Simulation summary

We ran hybrid DFT (HSE06) on monoclinic Ba3GeI2 (C2/m) and found that its calculated least direct gap is 0.84 eV and its calculated band gap with spin-orbit coupling is 0.63 eV.
We ran DFT (r2SCAN) on ScIrH6 (R-3m) and found that its calculated least direct gap is 1.40 eV.